First-principles data

* La₂CoGaO₆ (R-3): r2SCAN+rVV10 mean atomic volume 11 Å³/atom
* CaNiPd₃O₈ (R-3m): r2SCAN+U D_calc 5.20 g/cm3, energy above the lowest-energy combination of other phases 1 meV/atom
* Cu₄Al₄(TeO₄)(SO₄)₇(20-1) slab (Cm): r²SCAN surface energy σ 0.1 J/m²
* Sb(BF₄)F₄ (P2₁/c): r2SCAN+rVV10 D_calc 3.45 g/cm3, energy above the lowest-energy combination of other phases 31 meV/atom, cohesion energy 4.26 eV per atom